Computed values

At the GGA-PBEsol level, a Se_N center in MAX-phase Ti2AlN (1/8 substitution) shows a substitution energy of 5.0 eV.